Simulation summary

| Formula | Functional | Remark | Result |
|---|---|---|---|
| CoSi on Si(110), with segregated As | r²SCAN with HSE06 band edges | this method failed its lab check | electron barrier height 0.27 eV; hole barrier height 0.85 eV |
| a-Ba2Ta2O7–GaN interface | r²SCAN with hybrid band edges | a learned potential made the glass; this method failed a lab check: barrier for electrons | conduction band step from the semiconductor to the insulator 1.898 eV |
| Os on top of Cd2SeTe(001) | r²SCAN with HSE06 band edges | this method failed a lab check: a barrier's change between two contacts on one III–V crystal; this method failed a lab check: a barrier's change between two nitrides or other such compounds on Si or Ge | electron barrier height 0.13 eV; hole barrier height 0.97 eV |
| ErAu2 on top of Si(110) | r²SCAN with HSE06 band edges | this method failed its lab check; 4f levels left out | electron barrier height 0.51 eV; hole barrier height 0.61 eV |
| Ti5Si3 on top of AlGaN2(000-1) | r²SCAN with HSE06 band edges | this method failed its lab check | electron barrier height 1.45 eV; hole barrier height 2.74 eV |
| Ca on InP(001) | r²SCAN with HSE06 band edges | this method failed a lab check: a barrier's change between two contacts on one III–V crystal; this method failed a lab check: a barrier's change between two nitrides or other such compounds on Si or Ge | electron barrier height -0.19 eV; hole barrier height 1.53 eV |
| GdB2 on top of 3C-SiC(001) | r²SCAN with HSE06 band edges | this method failed its lab check; 4f levels left out | electron barrier height 0.54 eV; hole barrier height 1.68 eV |
| a-Y0.6Dy0.4O1.5–4H-SiC interface | r²SCAN with hybrid band edges | a learned potential made the glass; this method failed a lab check: barrier for electrons; 4f levels left out | conduction band step from the semiconductor to the insulator -0.122 eV |
| MoS2 monolayer on an AuAl2(111) electrode | r²SCAN+rVV10 with HSE06 band edges | this method failed a lab check: a barrier's change between two contacts, against spectra | electron barrier height 0.493 eV; hole barrier height 1.585 eV |
| W2C(010)/BaAgP(0001) Schottky contact | r²SCAN+rVV10 with HSE06 band edges | this method failed a lab check: a barrier's change between two metals on one substrate | electron barrier height 0.95 eV; hole barrier height -0.21 eV |
| CoSi on top of Si(111), with In segregation | r²SCAN with HSE06 band edges | this method failed its lab check | electron barrier height 0.57 eV; hole barrier height 0.55 eV |
| Cr3Ga on GaN(10-10) | r²SCAN with HSE06 band edges | this method failed its lab check | electron barrier height 0.63 eV; hole barrier height 2.52 eV |
| MnBi(10-11)/BeO(11-20) Schottky contact | r²SCAN+rVV10 with HSE06 band edges | this method failed a lab check: a barrier's change between two metals on one substrate | electron barrier height 4.10 eV; hole barrier height 5.49 eV |
| CuGa2 on GaN(10-10) | r²SCAN with HSE06 band edges | this method failed its lab check | electron barrier height 0.81 eV; hole barrier height 2.34 eV |
| film of Nb(110) on Sr-terminated SrSnO3(010) (orthorhombic perovskite type) | r²SCAN+rVV10 with HSE06 band edges | - | electron barrier height -0.36 eV |
| film of CoAl(110) on YOF(0001) (rhombohedral oxyfluoride type) | r²SCAN+rVV10 with HSE06 band edges | - | electron barrier height 3.16 eV |
| MoSi2 on Si(001), with segregated Ag | r²SCAN with HSE06 band edges | this method failed its lab check | electron barrier height 0.49 eV; hole barrier height 0.63 eV |
| Sn on top of AlN(0001) | r²SCAN with HSE06 band edges | this method failed its lab check | electron barrier height 1.98 eV; hole barrier height 3.63 eV |
| TiIr on top of diamond(001) | r²SCAN with HSE06 band edges | this method failed its lab check | electron barrier height 4.00 eV; hole barrier height 1.30 eV |
| PdTe on top of BAs(001) | r²SCAN with HSE06 band edges | this method failed its lab check | electron barrier height 1.53 eV; hole barrier height 0.23 eV |
| LaRu2 on top of AlGaN2(10-10) | r²SCAN with HSE06 band edges | this method failed its lab check | electron barrier height 2.02 eV; hole barrier height 2.16 eV |
| NiSi2(110)/GaSb(110) Schottky contact | r²SCAN+rVV10 with HSE06 band edges | this method failed a lab check: a barrier's change between two metals on one substrate | electron barrier height 0.45 eV; hole barrier height 0.16 eV |
| a-Y0.7Ti0.3O1.65–4H-SiC interface | r²SCAN with hybrid band edges | a learned potential made the glass; this method failed a lab check: barrier for electrons | conduction band step from the semiconductor to the insulator -0.133 eV |
| VPd3 on top of GaN(0001) | r²SCAN with HSE06 band edges | this method failed its lab check | electron barrier height 1.15 eV; hole barrier height 2.01 eV |